DFT results

When Sc₃SnTe₂ (Immm) is calculated with rev-vdW-DF2, the formation energy per atom is -1.08 eV/atom. We ran DFT (LDA) on Ba₂TaVN₆ (Amm2) (remark: doubtful: it includes the strain energy of another functional's geometry) and found that its formation energy per atom is -1.10 eV/atom. We ran DFT (LDA) on Cs2TeCl4Br2 (I4/mmm) (remark: doubtful: it includes the strain energy of another functional's geometry) and found that its formation energy per atom is -1.47 eV/atom. We ran mBEEF on MnRu3Sn8 (P422) (remark: doubtful: it includes the strain energy of another functional's geometry) and found that its formation energy per atom is -0.16 eV/atom. We ran RPA@r2SCAN on RbAuS (P6̄m2) and found that its formation energy per atom is -0.71 eV/atom. When WInO₄ (Cmmm) is calculated with vdW-DF-cx, the formation energy per atom is -1.90 eV/atom. When ZrIn₆ (Fm3̄m) is calculated with WC, the formation energy per atom is -0.13 eV/atom. We ran r2SCAN+SOC on In₂Al₄N₃Sb₃ (P3m1) and found that its formation energy per atom is -0.06 eV/atom. We ran DFT-r2SCAN on WCo₂ (Fd3̄m) and found that its formation energy per atom is 0.08 eV/atom. When VZrCN (R3̄m) is calculated with DFT-HSE06 (remark: doubtful: it includes the strain energy of another functional's geometry), the formation energy per atom is -1.02 eV/atom. We ran r2SCAN+SOC on Zn₃Si₂GeP₆ (C2) and found that its formation energy per atom is -0.32 eV/atom. We ran PET-MAD-S 1.6+D3(BJ) (machine-learned potential) on LaFClI (R3m) and found that its formation energy per atom is -3.17 eV/atom. We ran PET-MAD-S 1.6 (machine-learned potential) on Cd₂SPo (I4̄2d) and found that its formation energy per atom is -0.56 eV/atom. When CdIn₄P₄S (R3m) is calculated with DFT (LDA), the formation energy per atom is -0.30 eV/atom. When Hf₂Si₂TeSe (P4mm) is calculated with DFT-r2SCAN, the formation energy per atom is -0.93 eV/atom. When MgHgZnS3 (Cm) is calculated with PET-OMAD-S (machine-learned potential), the formation energy per atom is -0.80 eV/atom. We ran LAK on ordered AuCd₀.₅Zn₀.₅ (P4/mmm) (remark: doubtful: it includes the strain energy of another functional's geometry) and found that its formation energy per atom is -0.16 eV/atom. When Nb₂VCu (Ama2) is calculated with DFT-HSE06 (remark: doubtful: it includes the strain energy of another functional's geometry), the formation energy per atom is 0.06 eV/atom. We ran DFT-r2SCAN on Mn₂FePb (F4̄3m) (remark: not the ground state) and found that its formation energy per atom is 0.37 eV/atom. We ran SCAN on Al₅N₃O₃ (Pmm2) and found that its formation energy per atom is -2.37 eV/atom. When Li2CdI4 (I-42m) is calculated with DFT-r2SCAN, the formation energy per atom is -1.24 eV/atom. When W₃VC₄ (Pmm2) is calculated with DFT-HSE06 (remark: doubtful: it includes the strain energy of another functional's geometry), the formation energy per atom is -0.18 eV/atom. We ran DFT-r2SCAN on Cu₂Ag (Fd3̄m) and found that its formation energy per atom is 0.07 eV/atom. We ran vdW-DF2 on RhPt₂Al₄ (R3̄m) and found that its formation energy per atom is -1.04 eV/atom.